Calculated properties

## hexagonal wurtzite ZnO(0001) surface hydroxylated with 5.6 bridge-bonded OH per nm², reaction OH* + H2O2 → OOH* + H2O (surface group's replacement), 1.08 nm² slab cell
r2SCAN+rVV10 results
remark: not checked against measurements; no saddle was found; the barrier from the intact adsorbed state is unknown; the polar slab has an unscreened field; the product isn't quite the equation's
E_act, measured from the start of the reaction coordinate: 0.00 eV
effective energy barrier including the desorption step (largest climb from any state to any later state): 0.99 eV

## otherwise clean germanium (001)-(2×1) surface, reaction AsH* → As* + H* (decomposition of an adsorbed fragment; the group's H moves to a surface Ge atom that is three or more bonds from its site) bridging neighbouring atoms of two dimers in one row (Ge and Ge), 2.56 nm² slab cell
HSE06-D3(BJ)//r2SCAN+rVV10 results
remark: r2SCAN+rVV10 missed its lab check on barriers; a spin crossing wasn't calculated; its electronic state is in doubt; other bonds change too; the surface rearranged as it relaxed
Ea: 1.22 eV
backward reaction barrier: 1.52 eV

## clean (100) surface of TiN, reaction Ti(OiPr)4 → Ti(OiPr)3* + OiPr* (dissociative adsorption), 1.16 nm² slab cell
r2SCAN+rVV10 results
remark: this method missed its lab check on barriers; a structure isn't fully relaxed; crowded by its periodic images
activation energy from the adsorbed state: 1.73 eV
TS energy vs. separated reactants: -2.78 eV
backward reaction barrier: 0.57 eV
overall reaction barrier, maximum energy rise from any state to a subsequent state: 1.73 eV

## α-cristobalite SiO2(101) with 4.9 single silanols per nm², reaction O-SiHCl2* + H2O2 → O-SiHCl(OOH)* + HCl (co-reactant's ligand exchange; following O-H* + SiHCl3 → O-SiHCl2* + HCl; the grafted Si is bonded to one O of the surface), 1.63 nm² cell
HSE06-D3(BJ)//r2SCAN+rVV10 results
remark: r2SCAN+rVV10 missed its lab check on barriers; a higher saddle may lie on the way
activation energy from the adsorbed state: 0.64 eV
energy of the transition state with respect to the infinitely separated reactants: 0.03 eV
activation barrier for the reverse reaction, starting from the adsorbed products: 0.47 eV

## ScF3(100) at its fivefold site, ligand transfer F* + Sn(acac)2 → acac* + SnF(acac), which hands acac to a top Sc atom (originally bonded to 5 F), lateral cell area of 1.62 nm²
HSE06-D3(BJ)//r2SCAN+rVV10 results
remark: r2SCAN+rVV10 missed its lab check on barriers; a higher saddle may lie on the way; a lower path may exist; the saddle covers only a later part of the step
transition-state energy relative to the initial state of the path: 0.32 eV
ETS relative to the separated reactants: -1.50 eV

## β-Si3N4(0001) with surface densities of 6.0 NH2/nm² and 6.0 NH/nm², etch step (*N)2(*NH)SiF + HF(g) → (*N)2SiF2···*NH2 (HF adding across the Si-N back bond (to *NH)), lateral cell area of 1.50 nm²
ωB97M-V//r2SCAN+rVV10 results
remark: r2SCAN+rVV10 missed its lab check on barriers
activation energy from the adsorbed state: 1.36 eV
ETS relative to the separated reactants: 0.69 eV
backward reaction barrier: 0.44 eV

## fluorinated (-111) facet of m-ZrO2 carrying 18.0 F per square nanometre, ligand transfer F* + B(CH3)3 → CH3* + BF(CH3)2, which hands CH3 to a top Zr atom (originally bonded to 5 F and 3 O), lateral cell area of 1.33 nm²
ωB97M-V//r2SCAN+rVV10 results
remark: r2SCAN+rVV10 missed its lab check on barriers; the starting site has a lower form; the surface is metastable, as it has a lower form
activation energy from the adsorbed state: 1.28 eV
ETS relative to the separated reactants: 0.85 eV
reverse activation barrier relative to the adsorbed products: 0.35 eV
overall activation barrier including product desorption (maximum energy increase from any state to a subsequent one): 1.28 eV

## clean Ge(001)-2×1, reaction Si2H6(g) → Si2H5* + H* (dissociative adsorption; Si2H5 goes to the Ge atom and H to the B atom) at the two atoms of one dimer (bare Ge and bare B), 2.56 nm² cell
RPBE//r2SCAN+rVV10 results
remark: r2SCAN+rVV10 missed its lab check on barriers; a barrierless path may exist; one fragment hasn't reached its own site
activation energy from the adsorbed state: 0.04 eV
TS energy vs. separated reactants: 0.45 eV
overall reaction barrier, maximum energy rise from any state to a subsequent state: 0.45 eV